hydroxylated α-Al2O3(0001), with 5.1 terminal OH and 5.1 bridging OH per nm², recoil ejection of OH from the surface, surface-normal impulse toward the vacuum on all of OH, linked to the slab by 1 O–Al bond, its O located 0.61 Å below the uppermost atom, 1.37 nm² cell at 0 K by PBEsol on r²SCAN geometries (remark: not checked against measurements) -> frozen-atom removal energy (to take neutral OH far away with every atom frozen) 6.15 eV
Cu(100), with half a layer of Cl in fourfold hollows (c(2×2)), recoil ejection of Cu from the surface, Cu given momentum along the outward surface normal, 8 Cu-Cu and 2 Cu-Cl bonds to the rest of the surface, Δz = 1.66 Å below the highest atom, 1.01 nm² cell, 0 K by r2SCAN (remark: this method missed its lab check on differences between elements' cohesive energies) -> frozen-atom removal energy (to take neutral Cu far away with every atom frozen) 4.10 eV
pristine Ge(100) in the p(2×2) buckled-dimer reconstruction after an uptake of 1.6 O atoms nm⁻², recoil ejection of GeO from the surface, outward-normal kick to the whole GeO group incl. shared ligands, 3 Ge-Ge, 1 Ge-O and 1 O-Ge bonds to the surface, Ge 0.82 Å below the highest atom, 1.28 nm² cell, 0 K by PBEsol on r²SCAN geometries (remark: the same calculation in r2SCAN missed its lab check on differences between elements' cohesive energies) -> frozen-atom removal energy (to take neutral GeO far away with every atom frozen) 5.11 eV
Mo(110), with half a layer of O in threefold hollows (2×1), then modified (added Cl: 3.6 per nm²), recoil ejection of Cl from the surface, primary knock-on atom Cl in the topmost position, 3 Cl–Mo bonds to the slab, directed along the normal toward vacuum, 1.12 nm² cell, 0 K by r²SCAN+rVV10 on r²SCAN geometries (remark: the same calculation in r2SCAN missed its lab check on differences between elements' cohesive energies) -> frozen-atom removal energy (to take neutral Cl far away with every atom frozen) 4.28 eV
α-cristobalite SiO<sub>2</sub>(101) with a single-silanol density of 4.9 nm⁻², plus 2.5 HCl/nm², recoil ejection of H3O from the surface, H<sub>3</sub>O kicked as a whole along the outward surface normal, no covalent bonds to the surface, O 0.99 Å below the highest atom, 1.63 nm² cell, 0 K by PBEsol on r²SCAN geometries (remark: not checked against measurements; it's an ion on the surface but leaves neutral, so this includes moving an electron) -> frozen-atom removal energy (to take neutral H3O far away with every atom frozen) 6.22 eV
clean Ru(0001) surface after addition of 4.0 F/nm², recoil ejection of F from the surface, outward normal impulse on the fluorine atom, bound to the surface via 3 ruthenium neighbors and recessed 0.01 Å from the highest atom, 0.76 nm² simulation cell at 0 K by PBEsol on r²SCAN geometries (remark: the same calculation in r2SCAN missed its lab check on differences between elements' cohesive energies) -> frozen-atom removal energy (to take neutral F far away with every atom frozen) 4.51 eV
H-terminated Si(100)-(2×1) (one H per dimer atom) after addition of 5.1 HF per nm², recoil ejection of H from the surface, H recoil perpendicular to and away from the surface, outermost site, 1 H–Si surface bond, cell area 1.18 nm², 0 K by r2SCAN (remark: this method missed its lab check on differences between elements' cohesive energies) -> frozen-atom removal energy (to take neutral H far away with every atom frozen) 3.85 eV
amorphous HfO<sub>2</sub> with 6.7 OH per nm², then with OH replaced by Cl at 1.7 per nm², recoil ejection of HfCl from the surface, HfCl with its shared ligands kicked outward normal to the surface, its Hf bonded to 6 surface O atoms and its Cl atoms making 1 bonds to surface Hf, Hf 3.57 Å under the uppermost atom, 1.19 nm², 0 K by PBEsol on r²SCAN geometries (remark: not checked against measurements; a learned potential made the glass) -> frozen-atom removal energy (to take neutral HfCl far away with every atom frozen) 21.75 eV
AlN(0001), with NH2 on three in four of the top Al atoms and NH3 on the rest, recoil ejection of Al(NH3) from the surface, kick along the outward normal to the group Al(NH3) as a whole, which has 3 Al-N bonds to the surface and whose Al lies 2.54 Å below the highest atom, 1.00 nm² cell at 0 K by HSE06 on r²SCAN geometries (remark: not checked against measurements) -> frozen-atom removal energy (to take neutral Al(NH3) far away with every atom frozen) 14.08 eV
hydroxylated MgO(111), with 13.1 bridging OH per nm², recoil ejection of H from the surface, H recoil perpendicular to and away from the surface, outermost site, 1 H–O surface bond, cell area 0.91 nm², 0 K by PBEsol on r²SCAN geometries (remark: not checked against measurements) -> frozen-atom removal energy (to take neutral H far away with every atom frozen) 5.53 eV
amorphous InGaZnO<sub>4</sub> slab, bare before 0.9 HBr per nm² were added, recoil ejection of Br from the surface, primary knock-on atom Br in the topmost position, 2 Br–Zn bonds to the slab, directed along the normal toward vacuum, 1.16 nm² cell, 0 K by r2SCAN (remark: not checked against measurements; not converged with the k-mesh; a learned potential made the glass) -> frozen-atom removal energy (to take neutral Br far away with every atom frozen) 4.32 eV
initially bare W(110), then modified (added H: 1.2 per nm²), recoil ejection of WH from the surface, kick along the outward normal to the group WH as a whole with ligands that it shared with its neighbours, which has 10 W-W and 2 H-W bonds to the surface and whose W lies 1.10 Å below the highest atom, 0.85 nm² cell at 0 K by RPBE on r²SCAN geometries (remark: the same calculation in r2SCAN missed its lab check on differences between elements' cohesive energies) -> frozen-atom removal energy (to take neutral WH far away with every atom frozen) 9.93 eV